{"compound": "gaseous CF3CF=CH2", "system": "name: 2,3,3,3-tetrafluoropropene", "method": "G0W0@ωB97X-D3(BJ)//ωB97X-D3(BJ)", "remark": "not checked against measurements", "binding energy of the occupied level numbered 11 from the HOMO, degenerate sets counted once [eV]": 20.1, "binding energy of the occupied level numbered 12 from the HOMO, degenerate sets counted once [eV]": 20.7, "binding energy of the occupied level numbered 13 from the HOMO, degenerate sets counted once [eV]": 21.8, "binding energy of the occupied level numbered 14 from the HOMO, degenerate sets counted once [eV]": 24.2, "binding energy of the occupied level numbered 15 from the HOMO, degenerate sets counted once [eV]": 26.5, "binding energy of the occupied level numbered 16 from the HOMO, degenerate sets counted once [eV]": 38.8}